{"formula": "a Si dangling bond (backed by two Si and one O) near the interface of HfO2/SiO2 on Si(001)", "case": "0.5 Å into the Si from interface 4, the lower (001) face of Si against SiO2, total charge +1, reaction: Si-H + H on an anion → bare Si + H2", "xc": "HISS", "remark": "one path at one site in one model; the reactants have a lower arrangement; the same calculation in HSE06 missed its lab check", "forward energy barrier [eV]": 1.06, "energy difference between final and initial states, E_f − E_i [eV]": 0.37}
{"formula": "Si dangling bond (three C back bonds) near the interface of SiO₂ with the polar faces of 4H-SiC", "case": "0.8 Å into the 4H-SiC from interface 1, the Si face, (0001), of 4H-SiC against SiO2, total charge -1, reaction: Si-H + H in a bond of the channel → bare Si + H2", "xc": "hybrid DFT (HSE06)", "remark": "one path at one site in one model; the bonds that change differ from those named; an end point may not be fully relaxed; more than one step, with one saddle converged; the reactants have a lower arrangement; this method missed its lab check", "forward energy barrier [eV]": 0.31}